Cs2ZnSi in Cmcm, No. 63 | DFT (PBEsol) | bulk modulus 15 GPa
Rb3SO4F in P-43m, No. 215 | DFT (PBEsol) | bulk modulus 30 GPa
W5TiAl2 in P-4m2, No. 115 | DFT (PBEsol) | bulk modulus 241 GPa
CaLuS2 in P4/mmm, No. 123 | r2SCAN meta-GGA | bulk modulus 86 GPa
Li2BaSrP2 in P-3m1, No. 164 | N12 | bulk modulus 44 GPa
Cd2HgSe2Te in Cm, No. 8 | PET-OMAD-S (machine-learned potential) | bulk modulus 46 GPa
RbZn4P2Bi in R-3m | PET-MAD-S 1.6 (machine-learned potential) | bulk modulus 47 GPa
CsHI2 in I4/mcm | HSE06 hybrid DFT | bulk modulus 7 GPa
Ba2LuO3Br in P4/nmm, No. 129 | DFT (PBEsol) | bulk modulus 63 GPa
CoNi7 in Fm-3m, No. 225 | HISS | bulk modulus 7 GPa
CaPdCuGa in R3m, No. 160 | PET-OMAD-S (machine-learned potential) | bulk modulus 53 GPa
MoAl in P63/mmc | DFT (PBEsol) | bulk modulus 188 GPa
CsZnCdBO3Cl2 in R3, No. 146 | DFT (PBEsol) | bulk modulus 30 GPa
HgCdZn2Te4 in P-4m2, No. 115 | PET-OMat-S (machine-learned potential) | bulk modulus 38 GPa
BaZn3Si in I4mm, No. 107 | DFT (PBEsol) | bulk modulus 62 GPa
Sr2ZnPbS4 in P2/m, No. 10 | DFT (PBEsol) | bulk modulus 47 GPa